A Si atom (in C5H16NSi2; bonded to N and 2 C, and to N of the surface) of reacted SiMe3(NHSiMe3) (split into C5H16NSi2 (on Al and N) and CH3 (on Al)) on clean (10-10) surface of AlN (adsorption density 0.59 nm⁻²) was studied in HSE06 ΔSCF on r2SCAN+rVV10 geometries (remark: not checked against measurements; other products may be lower), where its ΔBE(Si 2p3/2) relative to Si bonded to N and 3 C in gas-phase SiMe3(NHSiMe3) equals 0.36 eV.
The band of the symmetric Mo-F stretch of F bonded to Mo (one mode per cell) at the reacting site after the step MoF6 → MoF5* + F* on HfO2(-111) (monoclinic, clean surface) (1.3 nm² surface cell) was studied in rev-vdW-DF2 (remark: not checked against measurements; other bonds also changed, which the equation doesn't show; the product may have lower forms), where its IR intensity per cell with the field normal to the surface equals 67 km/mol.
A Ta atom (bonded to 5 N, and to F of the surface) of intact adsorbed Ta(NMe2)5 on F-terminated Si(100)-(2×1) (one F per dimer atom) (adsorption density 0.85 nm⁻²) was studied in PBEsol ΔSCF on r2SCAN+rVV10 geometries (remark: its lab check passed, but had no case like this; its calibration, in a metal, may not carry over; at best metastable, as a reacted form is lower; less sure for a transition metal in a compound), where its BE(Ta 4f7/2) relative to E_vac of the surface prior to adsorption (single-line experimental calibration) equals 30.28 eV.
Within r2SCAN+rVV10, N/F-substituted SrZrO3 in the perovskite structure (1 O-site N and 1 O-site F per 8 f.u.) (most stable of the configurations tested, unstressed, P1 space group) (remark: not checked against measurements) is found to have a N contribution to the valence band maximum of 0.48, an O contribution to the valence band maximum of 0.38, a Zr contribution to the valence band maximum of 0.07, a Sr contribution to the valence band maximum of 0.06, a proportion of the conduction band edge derived from zirconium states of 0.85 and a proportion of the conduction band edge derived from strontium states of 0.08.
A gain peak (mostly the bend of OH bonded to Hf and Si) in the infrared difference spectrum (after less before, reacting groups only, field normal to the surface, 20 cm-1 line width) of the step O-HfI3* + H → O-HfI2* + HI (earlier: HfI4 binds at O-H and loses I as HI) on α-cristobalite SiO2(101) with 4.9 single silanols per nm² (1.6 nm² cell) was studied in r2SCAN+rVV10 (remark: not checked against measurements; the product may have lower forms), where its gain in integrated IR intensity per cell, taken as that of one line of matching height equals 110 km/mol.
The band of the symmetric P-H stretch of PH2 bonded to Si (one mode per cell) at the reacting site after the step PH3(g) → PH2* + H* (at the two atoms of one dimer (bare Si and bare Si)) on clean Si0.75Ge0.25(001) with the 2×1 reconstruction (2.4 nm² surface cell) was studied in rev-vdW-DF2 (remark: the product may have lower forms), where its ν̃_harm equals 2252 cm-1.
Within RPBE, S substituting for Al at the Σ5 (310)[001] symmetric tilt grain boundary in CsCl-type IrAl (one solute atom per 0.85 nm²) (remark: not checked against measurements; the solute relaxes over 1 Å off that site) is found to have a ΔE_seg for the lowest-energy segregation site, bulk IrAl substitutional reference (negative = attractive) of -2.05 eV.
Within PBE0-D3(BJ)/SMD//B3LYP-D4, attack of H2O2 on the oxidized germanium nitride surface model GeF3-NHGe(OH)3 in water that cleaves Ge–N and leaves O–O intact (extra explicit waters: 3, etchant: 1 M, mechanism: associative, path: alternative to the lowest found) (remark: this method missed its lab check; rough, as a constrained structure stands in for a saddle) is found to have a Gibbs free energy barrier at 25 °C (largest rise from the reactants or any preceding minimum) of 51.9 kJ/mol.
Within optB88-vdW//rev-vdW-DF2, (CH3)2NNH2 adsorbed on Pt(111) (remark: the same calculation in rev-vdW-DF2 missed its lab check on binding energies) is found to have a free energy of adsorption with harmonic vibrational contributions at 200 °C and 10 Pa of -0.44 eV, a free energy of adsorption with harmonic vibrational contributions at 300 °C and 10 Pa of -0.18 eV and a free energy of adsorption with harmonic vibrational contributions at 400 °C and 10 Pa of 0.08 eV.
Within LAK on r2SCAN geometries, an O atom (bonded to 2 Ga and 1 Zn; 3.28 Å from the defect) at an O vacancy with one H 3.3 Å away (charge -1; as H on metal; the missing O was bonded to 2 Ga and 1 Zn; the metals nearest to the vacant site are In at 1.5 Å, Ga at 1.8 Å, Zn at 2.1 Å, In at 3.2 Å and Ga at 3.3 Å) in amorphous phase of In-Ga-Zn-O with 1:2:1 cation stoichiometry (remark: such values missed their lab check; a learned potential made the glass; metals trap two of the electrons, and in HSE06 such forms are almost never as stable as charge +1) is found to have a ¹⁷O quadrupolar coupling constant C_Q of 5.25 MHz.
InAlP2:Sn (P-4m2, 12.5% of In sites, [Sn] = 1.4×10²¹ cm⁻³) (long-range-ordered alloy, regularly spaced neutral dopants, constrained to the pristine r2SCAN cell, no SO coupling) was studied in r²SCAN (remark: not checked against measurements; one dopant per cell can't show mixed charge states), where its number of free electrons donated by each dopant atom equals 1.
Within r2SCAN+rVV10, a 6-atom Mn cluster on bare RuO2(110) (lowest form found, unreacted with the surface) (remark: this method missed its lab check; a larger cell may hold a lower, longer shape; rests on an intact structure that is metastable against reacting with the surface; the slab's magnetism may be an artefact) is found to have an average adatom–adatom binding energy per atom of the cluster, isolated-adatom reference (positive = attractive) of 0.00 eV, an E_detach (one atom to an isolated adatom) of 0.13 eV, an E_b/n relative to isolated gas-phase atoms (positive = bound) of 3.90 eV and a fragmentation energy into adsorbed clusters of 3 and 3 atoms of 0.36 eV.
the oxidation of the Si–H bond in the silicon cluster model SiH(SiH3)2–H by aqueous HOCl (single-step oxidation in 1 M etchant, 3 extra water molecules treated explicitly) was studied in LC-ωPBE-D3(BJ)/SMD//B3LYP-D4 (remark: this method missed its lab check; the change with temperature is unreliable; only the oxidant's O transfer was searched, and its Cl transfer may be much faster), where its log₁₀(k_TST/s⁻¹) per bond (80 °C, [etchant] = 1 M) equals -12.4.
Within r2SCAN+rVV10 on rev-vdW-DF2 geometries, an ordered monolayer of the amine C6H7N (R-NH2 → RNH2*, R = phenyl) on bare MgO(100) (remark: not checked against measurements; a small difference, which magnifies errors; at one density or more, not every molecule is bonded to the surface) is found to have an energy change per molecule added on taking the packing density from 3.79 to 4.55 per nm² (negative if energy is released) of -0.8 eV.
an orthorhombic (Pca2_1) HfO2(111) ferroelectric capacitor with Ru(0001) electrodes at zero bias (6 cation planes thick, hcp Ru strained to fit the film, abrupt single-domain model, polarization counted from cubic fluorite, with 1/2 O removed for each outermost cation at its top interface, polarized toward the top interface) was studied in r2SCAN+rVV10 (remark: not checked against measurements), where its zero-field OOP polarization of the mid-film geometry (ref. cubic fluorite) equals 29.8 μC/cm2, its D (mid-film) equals 29.3 μC/cm2, its ε_zz at the film center (relative to bulk at the same in-plane lattice) equals 0.1 % and its average out-of-plane polar displacement of cations relative to anions in the bulk equals 0.17 angstrom.
the reaction Mo(NH3)I2* → Mo(NH2)(HI)I* on Mo/N-terminated β-Mo2N(001) was studied in harmonic transition-state theory on rev-vdW-DF2 (remark: this method missed its lab check on barriers; the barrier may be far too high, as the path may not begin at the reactant's lowest pose; only an estimate, as no saddle converged), where its log10 of the forward rate constant in s⁻¹ at 200 °C equals -9.8, its log10 of the forward rate constant in s⁻¹ at 300 °C equals -5.6, its log10 of the forward rate constant in s⁻¹ at 400 °C equals -2.7 and its log10 of the reverse rate constant in s⁻¹ at 300 °C equals 4.1.